Within DFT-r2SCAN, RbAgO2 (space group Cmcm) is found to have a ΔHf of -0.76 eV atom⁻¹.
Within DFT-PBEsol, trigonal Au4 Ga3 Sn3 (space group P3m1, no. 156) is found to have a ΔHf of -0.22 eV atom⁻¹.
orthorhombic Au2 Mg1 Pd3 (space group Cmmm, no. 65) was studied in DFT-r2SCAN, where its ΔHf equals -0.37 eV atom⁻¹.
tetragonal Pt4 Rh4 Ru1 (space group I4/mmm, no. 139) was studied in DFT-PBEsol, where its ΔHf equals -0.02 eV atom⁻¹.
Within DFT-HSE06, hexagonal As1 Bi1 Rb6 (space group P-6m2, no. 187) is found to have a ΔHf of -0.33 eV atom⁻¹.
monoclinic Co1 Pd2 (space group C2/m, no. 12) was studied in MACE-MPA-0 (machine-learned potential), where its ΔHf equals 0.01 eV atom⁻¹.
Within MS-PBEl, hexagonal Ca6 Ni1 Sb2 (space group P-62m, no. 189) (remark: doubtful: it includes the strain energy of another functional's geometry) is found to have a ΔHf of -0.52 eV atom⁻¹.
monoclinic ordered MgSi0.5Ge0.5O3 (space group C2/m, no. 12) was studied in DFT-PBEsol, where its ΔHf equals -2.44 eV atom⁻¹.